compound & system & functional & remark & result \\
\hline
a-Si$_{3}$N$_{4}$ with an areal density of 4.3 per nm² for NH$_{2}$ and 4.3 per nm² for NH & reaction N-H* + SiH3(nBu) → N-SiH2(nBu)* + H2 (SiH3(nBu) = butylsilane), surface cell area 1.16 nm² & r2SCAN+rVV10 & its edge-sharing tetrahedra may be unusually reactive; one patch of a glass that a learned potential made; the slab has a lower form & newly formed Si-N bond length in the product 1.72 Å \\
hydroxylated α-cristobalite SiO$_{2}$(101) with 4.9 single silanols per nm² & reaction O-SiH3* + NH3 → O-SiH2(NH2)* + H2 (co-reactant's ligand exchange; following O-H* + SiH3(NiPr2) → O-SiH3* + HNiPr2; the grafted Si is bonded to one O of the surface), 1.63 nm² supercell & r2SCAN+rVV10 & - & new Si-N bond length in the product 1.73 Å; new H-O bond length in the product 0.99 Å \\